Simulation summary

hexagonal PrAg2Al3(20-21) slab (P6/mmm); r²SCAN; work function Φ: 4.0 eV
Lu4Hf3O12 (P-1); r²SCAN+rVV10; incompressibility: 190 GPa
tetragonal Be15MoS16 (I-42m); r²SCAN (remark: the magnetic order is undecided); maximum magnetic moment on an individual atom: 2.21 μB; saturation magnetisation μ_0M_s: 0.10 T; E(lowest non-FM order) − E(FM): -2 meV per magnetic atom
Magnéli phase V3O5 (P2/c); r²SCAN+U; mass density: 4.69 g/cm³; ΔE vs. competing phases: -12 meV atom⁻¹ [experiment: density 4.76 g/cm³ (Magnéli phase)]
CrOF (Pmmn); HSE06; calculated smallest valence-to-conduction band separation at the same k-point: 4.09 eV
orthorhombic CsSmCdSe3(010) slab (Cmcm); r²SCAN+rVV10 (remark: 4f levels left out); ionization potential: 3.3 eV
Y3U2O10 (C2/m); r²SCAN; incompressibility: 193 GPa
hexagonal SrAcAl (P6_3/mmc); r²SCAN; incompressibility: 32 GPa
hexagonal NbS(0001) slab (P-6m2); r²SCAN; work function Φ: 5.2 eV
monoclinic Zr5O2N5 (C2/m); r²SCAN; magnetic moment: 0.0 μB/atom
tetragonal Sr3Al2O6 (I4/mmm); G0W0 with spin-orbit coupling; calculated band gap Eg: 4.6 eV [experiment: Sr3Al2O6 (Pa-3): band gap 6.3 eV]
tetragonal SmBi2O4Br (P4/mmm), Se-on-Br substitution (Se_Br); r²SCAN, against HSE06's band edges (remark: 4f levels left out); EA − EV: 1.10 eV; min(ET − EV, EC − ET) for the deepest defect level: 1.10 eV
monoclinic K3Bi2(010) slab (C2/c); r²SCAN+rVV10; γ_surf: 0.3 J/m2
tetragonal Ba9Zn4N (I4/m); r²SCAN+rVV10; mass density: 4.74 g/cm³; ΔE vs. competing phases: 42 meV atom⁻¹; cohesive energy: 2.47 eV/atom; density of states at the Fermi level: 0.89 per eV per atom
rock salt NiO; r²SCANh; formation energy per atom: -1.5 eV/atom [experiment: formation enthalpy -1.26 eV/atom (298 K)]
orthorhombic ZnAl2GeN4 (Pmn2_1); r²SCAN (remark: no self-trapped carrier was found); self-trapping energy EST of a hole: 0.00 eV
BiCu8Ga7O16 (C2/m); r²SCANh; formation energy per atom: -1.4 eV/atom
monoclinic Ba2Ti3Nb4O18(100) slab (P2_1/c); the study of adsorption in HSE06 (starting from r²SCAN's structures); ΔE_ads(CO) at the HSE06 level: -0.26 eV
Ga27As26N (P1); the study of doping limits (r²SCAN, against HSE06's band edges); n-type doping limit below the conduction band minimum: 0.01 eV; p-type pinning level E_pin − E_VBM: -0.54 eV; lower of the n-type and p-type doping limits: -0.54 eV
monoclinic Hf2TiN2 (C2/m); r²SCAN; elongation ratio of the Wulff shape: 1.11; particle flatness (Wulff model): 1.004; area fraction of the dominant facet family in the Wulff shape: 32 %; area-averaged γ of the equilibrium crystal shape (ECS): 1.92 J/m2; energy of formation for a particle 5 nanometres in size: -1.393 eV/atom; Wulff crystal sphericity: 0.85
Li3BaGe2 (C2/m), (100) surface; r²SCAN (remark: on (100), C next to Ba, H to Ba and Ge); ΔE‡_diss(CH4*, r²SCAN): 1.11 eV; dissociative adsorption barrier of gas-phase CH4 (r2SCAN): 0.986 eV; transition-state energy ETS for dissociative adsorption of CH4 (r²SCAN): 0.99 eV
tetragonal TlGaTe2(110) slab (I4/mcm); the study of adsorption in HSE06 (starting from r²SCAN+rVV10's structures); ΔE_ads(CO) at the HSE06 level: -0.01 eV
orthorhombic ZrB (Pnma); r²SCAN; average volume per atom: 14 Å3/atom
orthorhombic ScNb3C4 (Cmmm); r²SCAN; mass density: 6.74 g/cm³; ΔE vs. competing phases: -5 meV atom⁻¹; cohesive energy: 7.44 eV/atom; density of states at the Fermi level: 0.29 per eV per atom